Simulation summary

With PBE+U, we obtain for K2FeNb5O15 (Cmmm) a volume of 13.5 Å^3/atom.
Calculations on In2Al2SbAs3 (R3m) with DFT (PBEsol) (remark: doubtful: the gap is so narrow that the bands may be crossed or inverted) yield a calculated lowest direct bandgap of 0.132 eV.